Compound, Space group, Method, G-modulus [GPa], E [GPa]
Cr2BeB2, P4/mbm, r²SCAN, 212, 503